CCSD(T)//ωB97X-D3(BJ) run on the gas-phase dissociation MoCl2Br → MoClBr + Cl (remark: not checked against measurements) finished: 0 K bond dissociation energy = 3.91 eV
ωB97M-V//r²SCAN+rVV10 run on clean surface of amorphous HfO2, reaction Hf(hfac)3* + Hhfac(g) → Hf(hfac)4* + H* (on O) at a top Hf atom (originally bonded to 5 O), 1.19 nm² cell (remark: not checked against measurements; a state may be metastable; crowded by its periodic images; one patch of a glass that a learned potential made) finished: reaction energy of the ligand's uptake = -1.08 eV
r²SCAN+rVV10 run on antiparallel bilayer of PtSe2 with its upper layer shifted 5/12 of the cell's long diagonal from AbC CbA stacking, at +2% biaxial strain, sites lettered from the bottom, anions in capitals, AbC AcB is at 1/3 (remark: not checked against measurements) finished: energy difference relative to the AbC AcB stacking configuration = 16.29 meV per unit cell, interlayer spacing d (between the facing atomic planes) = 2.981 Å, potential step (top vacuum minus bottom vacuum) = 54.8 mV
transition-state theory on rev-vdW-DF2//r²SCAN+rVV10 run on bare Cu(111), reaction RuCp2 → C10H9Ru* + H* (by C-H scission; RuCp2 = bis(cyclopentadienyl)ruthenium) at a full inhibitor layer of aniline (bound by aniline → C6H6N* + ½ H2; 5.4 per nm²), 1.48 nm² cell, gas at 10 Pa (remark: not checked against measurements; a surface atom is drawn up, over an unknown barrier; from a constrained structure, not a true saddle; with estimated vibrations) finished: Arrhenius activation energy of the reaction from the adsorbed state at 250 °C = 3.08 eV, lg(k/s⁻¹) for the reaction starting from the adsorbed state, 250 °C = -17.0, log10 of the reaction probability at 250 °C = -30.6
r²SCAN+rVV10//rev-vdW-DF2 run on Ru(CH2CHCH)* → Ru* + CH2CHCH* on the Ru(0001) surface (remark: this method puts whole depositions too far uphill) finished: ΔEr (each adsorbed species calculated separately) = -0.19 eV
HSE06 (relaxed in HSE06) run on single O2 molecule in an interstitial position in amorphous 1:5 In-Zn oxide, at a site beside a void where it rests at charge 0 as a triplet O2 molecule, with O bonded to no metal, and O bonded to Zn at 2.27 Å, Fermi level at the conduction band minimum, against O2 gas (remark: a learned potential made the glass; not checked against measurements, and a related check on crystals missed; without dispersion; one site in one model) finished: formation energy in charge state 0 = 1.69 eV, formation energy in charge state -1 = 0.81 eV, formation energy in charge state -2 = -0.17 eV
r2SCAN run on a-In–Ga–Zn–O with cation ratio In:Ga:Zn = 10:1:1, In atom (bonded to 6 O; 3.76 Å from the defect) at an O vacancy (charge +2; the missing O was bonded to 3 In and 1 Zn; nearest metals In at 2.5 Å, In at 2.5 Å, In at 2.6 Å, Zn at 2.7 Å and In at 3.3 Å) (remark: not checked against measurements; a learned potential made the glass; without the cell's charged background, about 0.2 eV higher per unit of positive charge; with the core hole its sign may differ) finished: In 1s binding energy shift in the initial-state approximation, relative to the In mean in the pristine film = -0.06 eV, defect-induced initial-state shift in the In 1s binding energy of the same atom = -0.25 eV
r²SCAN+rVV10//rev-vdW-DF2 run on adsorbed MoO2Br on Mo(111) (remark: the same calculation in rev-vdW-DF2 missed its lab check) finished: surface binding energy of the adsorbate, Eb (negative if bound) = -7.53 eV, formation energy relative to Mo(s), HBr(g), H2O(g) and H2(g) = -5.66 eV
PBEsol ΔSCF on HSE06 geometries run on Si3N4 on Si(001), N atom (bonded to 2 Si at 1.63 to 1.65 Å with an angle of 127°; 0.0 Å from the defect's centre; 0.3 Å into the amorphous Si3N4 from the interface) at an N dangling bond (backed by two Si) (charge -1; 0.3 Å into the amorphous Si3N4 from the interface) in a stack (remark: atoms' shifts narrowly missed their lab check; one small model of the interface) finished: ΔBE (N 1s, same atom, with defect minus without) = -2.67 eV, N 1s ΔBE, initial-state part (with defect minus without, same atom) = -2.07 eV, final-state (screening) contribution to the N 1s binding energy shift relative to the same atom in the defect-free structure = -0.60 eV
RPBE//rev-vdW-DF2 run on the reaction CHCHCHCHC* → CCHCHCHC* + H* on Ir(211) (remark: not checked against measurements) finished: ΔEr (each adsorbed species calculated separately) = -0.08 eV
transition-state theory on r²SCAN+rVV10 (no better than guessing on published processes) run on bare ruthenium(0001) versus amorphous SiO2, OH coverage 4.1 nm⁻², initial uptake of tricarbonyl(1,3-cyclohexadiene)ruthenium after the inhibitor bis(dimethylamino)dimethylsilane (100 Pa; a full layer wherever it stays), precursor at 10 Pa (remark: this method missed its lab check on sticking probabilities; first steps on ideal surfaces, not a film's selectivity; one patch of a glass that a learned potential made; the slab has a lower form; this approach missed its lab check on selectivity; uptake on Ru(0001) is rough; uptake on SiO2 may be too high) finished: log10 of the relative uptake rate on Ru(0001) versus SiO2 at 150 °C = 7.7, log10 of the relative uptake rate on Ru(0001) versus SiO2 at 250 °C = 5.9, log10 of the relative uptake rate on Ru(0001) versus SiO2 at 350 °C = 4.6
rev-vdW-DF2 run on bare anatase TiO2(101) slab, ordered monolayer of the sulfonic acid C4H10O3S (R-SO3H → RSO3* + H*, R = butyl, H* on a surface anion), 5.17 molecules per nm², 2 per cell (remark: this kind of calculation missed its lab check; such tilts were far too large) finished: tail tilt ⟨θ⟩ from the surface normal = 17.5 °
PBEsol on r²SCAN geometries run on Ir3Ta (Pm-3m), antiphase boundary on (001), with a shift of 1/2[110] (remark: the same calculation in r2SCAN missed its lab check) finished: planar fault energy = 649 mJ/m²
r²SCAN+rVV10 run on chlorine-covered Si(001) with a (2×1) reconstruction, reaction BH3(g) + Cl* → BH2* + HCl(g) (exchange with a surface group; the two bonds swap partners) at a surface Si atom, 2.36 nm² cell finished: d(B–Si) of the new bond in the product = 2.00 Å
ωB97X-D3(BJ) run on gaseous AsO2(OH)⁺, doublet, cation of: hydroxodioxoarsenic finished: shortest central atom–ligand distance d(As–O) = 1.575 Å, largest As–O separation between centre and ligand = 1.720 Å, smallest ∠(O–As–O) = 102 °, largest oxygen–arsenic–oxygen bond angle = 132 °
PBEsol run on MoSi2, [1-11] step on the (110) surface, C11b structure, unreconstructed, one layer high, from the vicinal (4 3 -1) surface with terraces 13.7 Å wide, third lowest-energy edge termination in PBEsol at midway chemical potentials, whose least coordinated atom is Mo with 5 neighbours, with 1 fewer Si atom per period than the crystal and its terraces would have, for the Si atom with 9 neighbours within 3.13 Å finished: atomic shift from the bulk-truncated position perpendicular to the vicinal plane (positive toward the vacuum) = 0.08 Å, mean bond-length relaxation (d − d_bulk)/d_bulk = 0.0 %
HSE06 on r²SCAN+rVV10 geometries run on substrate-free Hf0.5Zr0.5O2 film with a thickness of 8 cation layers, cut parallel to the (101) plane of the polar Pca21 crystal, polar axis c, Hf and Zr in alternate planes, with 1 × (F⁻ added on the positive face and O replaced by F on the negative face) per 37 Å² cell (remark: not checked against measurements) finished: surface formation energy (mean of both faces, relative to the crystal and free HF and H2O at 0 K) = 1.0 J/m², relative energy ΔE with the bulk m-phase (P21/c) and isolated HF and H2O at 0 K as reference states = 343.2 meV per cation, E(parent bulk) − E(monoclinic P21/c bulk) = 66.5 meV per cation, ΔE_rxn per surface charge pair for bare slab + HF → modified slab + H2O = -3.822 eV, vacuum level on the side the polarization points toward minus that on the opposite side = -0.48 eV, IP − IP_bare (each from the bulk valence band edge and averaged over both faces) = 0.64 eV
r²SCAN+rVV10 run on bare W(110), SiH3(NSi2H6) adsorbed, 1.13 nm² cell finished: adsorption energy for molecular (undissociated) adsorption, negative if favourable = -6.92 eV
r²SCAN+rVV10 run on EtOH adsorbed on Co(0001), with a full layer of H in fcc hollows, coverage 1.19 per nm², intact finished: surface distortion energy = 0.01 eV, adsorbate deformation energy = 0.00 eV, interaction energy between the deformed adsorbate and the deformed surface = -0.35 eV, nonlocal dispersion contribution to the adsorption energy = -0.23 eV
r2SCAN run on V_O near the SiO2/Si0.75Ge0.25(110) interface, Si0.75Ge0.25 strained to Si, 4.7 Å into the amorphous SiO2 from interface 2, at a site bonded to 2 Si, Fermi level at the VBM of Si0.75Ge0.25, against O2 molecules (remark: one site in one model; not checked against measurements) finished: defect formation energy in charge state +2 = 8.18 eV, defect formation energy in charge state +1 = 8.15 eV, defect formation energy in charge state 0 = 5.22 eV
ωB97M-V//ωB97X-D3(BJ) run on gaseous MoCl(NCMe), name: (acetonitrile)chloromolybdenum (remark: a ground state's spin is unsure) finished: electronic energy of the quartet relative to the sextet = 0.07 eV
r²SCAN+rVV10 run on GaSb(110) clean surface, reaction In (adatom) + Ga (top layer) → In (top layer) + Ga (adatom) (an adatom's exchange into the top layer), 1.58 nm² cell (remark: not checked against measurements) finished: forward activation energy = 1.03 eV, reverse barrier = 0.73 eV
HSE06 on r²SCAN+rVV10 geometries run on zinc blende AlN doped with 16.7% La on the cation sites, stress-free, one quasi-random Al40La8N48 cell (remark: this method missed its lab check) finished: calculated Eg (counting any defect levels) = 3.5 eV
PBEsol run on monoclinic Cu5Sn2S7 (C2), r2SCAN structure, axes b < c < a finished: average carrier speed at the Fermi level = 3.15 ×10⁵ m/s
rev-vdW-DF2 run on Al(iPr-amd)Cl2 adsorbed on Al-terminated θ-CuAl2(001), iPr-amd: N,N'-diisopropylacetamidinate finished: longest C-C bond length in the adsorbate = 1.53 Å, max. Al-N bond length (adsorbate) = 2.00 Å, max. C-N bond length (adsorbate) = 1.53 Å, internal Al-Cl bond length of the adsorbate = 2.35 Å
r²SCAN+rVV10 run on pristine aluminum (111) substrate, surface Al atom (bonded to 6 Al, and to C of the adsorbate; 0.6 Å above the adsorbate-free surface's top heavy atom) beside reacted ZnEt2 (split into C2H5Zn (on Al) and C2H5 (on Al)), coverage 0.91 per nm² (remark: other products may be lower) finished: minimum Al–Al bond length = 2.88 Å, maximum bond distance r_max(Al–Al) = 2.90 Å, interatomic distance of the Al-C bond (substrate to adsorbate) = 2.02 Å
PBE0-D3(BJ)//ωB97X-D3(BJ) run on gas-phase electron-impact dissociative ionization SiH3(NC4H8) + e⁻ → H⁺ + SiH2(NC4H8) + 2e⁻, ligand: pyrrolidino (remark: not checked against measurements) finished: thermodynamic energy threshold E_thr at 0 K = 17.19 eV
r2SCAN run on a-In–Ga–Zn–O with cation ratio In:Ga:Zn = 4:2:3, In atom (bonded to 6 O and 1 H; to 6 O without the defect; 2.35 Å from the defect) at an O vacancy holding two H (charge 0; as two H on metals; the missing O was bonded to 3 In; nearest metals In at 2.0 Å, In at 2.2 Å, In at 2.3 Å, Ga at 3.0 Å and Zn at 3.1 Å) (remark: such values missed their lab check, which had only other elements; a learned potential made the glass) finished: ¹¹⁵In nuclear quadrupole coupling constant (C_Q) = -256 MHz, quadrupolar asymmetry parameter ηQ = 0.39
scalar-relativistic Hartree-Fock run on Ca–Sr pair (neutral atoms, isolated), lowest electronic state found, classical scattering by the repulsive part of the potential, by centre-of-mass energy (remark: not checked against measurements) finished: transport cross-section σtr at E = 100 eV = 4.66 Å², transport cross-section σtr at E = 300 eV = 2.62 Å², transport cross-section σtr at E = 1000 eV = 1.27 Å², transport cross-section σtr at E = 3000 eV = 0.605 Å²
CCSD(T)//ωB97X-D3(BJ) run on reaction Co(NH2)2(g) + e⁻ → Co(NH2)⁺(g) + NH2(g) + 2e⁻ (remark: not checked against measurements) finished: thermodynamic energy threshold E_thr at 0 K = 10.96 eV
r²SCAN+rVV10 run on amorphous SiO2 with one OH group per six Si atoms (Si36O75H6 model), reaction Si-O + H2 → Si-H + H-O of one molecule with one Si-O bond, at one 1.62 Å bond picked as typical, with the attacked Si bonded to 4 O, and the leaving O to 2 Si at an angle of 131° to the bond, in the product (remark: the glass is a bond-switching model) finished: Bader charge on the attacked Si atom = 3.12 e, Bader charge on the leaving O atom = -1.50 e, atoms-in-molecules (AIM) net charge of the molecule's attacking hydrogen = -0.65 e, transferred-H Bader charge = 0.68 e
HISS run on one F atom replacing one O atom in amorphous In-Zn oxide (In:Zn atomic ratio 2:1), at an O site originally bonded to Zn at 2.07 Å, Zn at 2.10 Å, In at 2.17 Å, In at 2.32 Å, Fermi level at the conduction band minimum, against ½F2 and ½O2 (remark: a learned potential made the glass; not checked against measurements; one site in one model) finished: formation energy in charge state +1 = -1.56 eV